Within DFT-PBEsol, monoclinic CsMgAuSeS (C2/m, #12) is found to have a ΔH_f of -1.0 eV atom⁻¹.
MgSc2SiO6 (I4/m) was studied in DFT (r2SCAN), where its ΔH_f equals -3.2 eV atom⁻¹.